Simulation summary

Within PBEsol, the (110) CsCl-type DyAl surface (10.1 Å film) is found to have a mean nearest-neighbour distance of 3.078 Å, a film thickness t from the outermost nuclear positions of 8.177 Å and a separation of the closest pair of atoms of 3.065 Å.
KCd4As3 in R-3m was studied in r2SCAN, where its density of states N(E) averaged over approximately EF ± 0.4 eV equals 0.061 states/eV per atom.
Aluminum on the mercury site in HgZnSTe in P-4m2 (25% Al) was studied in SG4, where its calculated ε(lowest unoccupied) − ε(highest occupied) equals 0.000 eV.
Within r2SCAN, a (100)-oriented film of Ti2RuSi2 (about 9 Å thick (on the ordered crystal's own axes), with Hf for the outermost Ti) is found to have a work function φ of 4.00 eV.
Within HSE06, the neutral iridium vacancy in Y2Ir3Zn in R-3m (24-atom cell) is found to have a density of states N(E) averaged over approximately EF ± 0.4 eV of 0.474 states/eV per atom.
Within r2SCAN, ZrTa2C in Cmmm is found to have a unit-cell edge length a of 4.839 Å, a cell length b of 8.731 Å, a unit-cell parameter c of 3.085 Å, a density ρ of 11.85 g cm⁻³, a mean nearest-neighbour distance of 2.213 Å and a separation of the closest pair of atoms of 2.144 Å.
MnFeSi in P-62m was studied in r2SCAN, where its unit-cell edge length a equals 6.389 Å and its unit-cell parameter c equals 3.079 Å.
Within HSE06, W substituting for Y (site 2 of 2) in cubic Y2O3 in Ia-3 (1 in 16) (remark: doubtful: differences from other cells or methods may come from unequal k-meshes, smearings or other settings) is found to have a maximum site-projected spin moment of 1.735 μB.